{"compound": "pristine Pd(111)", "system": "surface Pd atom (bonded to H and 9 Pd, and to Si of the adsorbate; 0.1 Å above the adsorbate-free surface's top heavy atom; one of 2 alike) beside the adsorbed product of the step SiH4 → SiH3* + H*, adsorbed at an areal density of 0.95/nm²", "method": "r2SCAN ΔSCF on r2SCAN+rVV10 geometries", "remark": "its lab check passed, but had no case like this; the product may have lower forms", "Pd 3d5/2 core-level binding energy (CLBE, Fermi-level reference, aligned to one measured peak) [eV]": 336.04, "Pd 3d5/2 binding energy shift relative to the substrate peak [eV]": 0.95, "initial-state component of the Pd 3d5/2 binding energy shift with respect to the substrate line [eV]": 0.63, "final-state contribution to the Pd 3d5/2 core-level shift relative to the substrate peak [eV]": 0.32}